Computed values

[r2SCAN] amorphous In-Ga-Zn oxide (In:Ga:Zn = 1:2:1), O atom (bonded to 2 Ga and 1 Zn; 3.02 Å from the defect) at an O vacancy holding one H (charge -1; as H on metal; the missing O was bonded to 1 In, 1 Ga and 1 Zn; nearest metals Ga at 1.8 Å, Zn at 2.1 Å, In at 2.6 Å, Zn at 3.0 Å and Ga at 3.2 Å) (remark: such values missed their lab check; a learned potential made the glass; it may ionize in a larger cell; metals trap two of the electrons, and in HSE06 such forms are almost never as stable as charge +1): C_Q(¹⁷O) = -4.68 MHz, asymmetry parameter η of the electric field gradient tensor = 0.84
[r2SCAN] amorphous In-Ga-Zn-O (In:Ga:Zn = 3:2:1), O atom (bonded to 1 In and 2 Ga at 1.87 to 2.21 Å), defect-free, quenched sample 7 (remark: such values missed their lab check; a learned potential made the glass): C_Q(¹⁷O) = 5.68 MHz, asymmetry parameter η of the electric field gradient tensor = 0.69
[r2SCAN] amorphous gallium-zinc oxide (2:1 Ga:Zn), O atom (bonded to 3 Ga; 2.84 Å from the defect) at an O vacancy (charge 0; the missing O was bonded to 2 Ga and 1 Zn; nearest metals Ga at 1.5 Å, Ga at 1.6 Å, Zn at 3.3 Å, Ga at 3.3 Å and Ga at 3.5 Å) (remark: such values missed their lab check; a learned potential made the glass): C_Q(¹⁷O) = 4.83 MHz, asymmetry parameter η of the electric field gradient tensor = 0.30
[HSE06 on r2SCAN geometries] amorphous gallium-zinc oxide (1:2 Ga:Zn), O atom (bonded to 1 Ga and 3 Zn; 2.73 Å from the defect) at an O vacancy holding one H (charge +1; as H on metal; the missing O was bonded to 1 Ga and 3 Zn; nearest metals Ga at 1.9 Å, Zn at 2.0 Å, Zn at 2.5 Å, Zn at 2.6 Å and Zn at 3.5 Å) (remark: such values missed their lab check; a learned potential made the glass): C_Q(¹⁷O) = 3.37 MHz